DFT results

When tetragonal InPd$_{2}$Y$_{2}$ (space group P4/mbm) is calculated with optB86b-vdW (remark: doubtful), the density of states within about 0.2 eV of the Fermi level is 0.494 states/eV per atom.
When tetragonal AlWTa$_{2}$ (space group P4/mmm) is calculated with HSE06, the calculated band gap is 0.0 eV.
We ran LDA on a (001)-oriented surface of tetragonal IrMgGe (space group P4/nmm) (film 12.3 angstroms in thickness) (remark: doubtful: it includes the strain energy of another functional's geometry) and found that its surface energy is 1.0 J/m2.
We ran PBEsol on a (001)-oriented surface of tetragonal SiGe (space group P4$_{1}$22) (slab thickness 12.5 Å, H-passivated) and found that its electron affinity is 3.8 eV.